At the SG4 level, Sc8PdCu2 (C2/m) shows a N(E) within ~0.4 eV of EF of 1.002 states/eV per atom.

According to LDA, Ir5Rh4Co (P4/mmm) has a N(E) within ~0.4 eV of EF of 1.244 states/eV per atom, a spin polarization ratio near the Fermi energy of -2.36 % and a maximum local spin moment of 1.025 μB.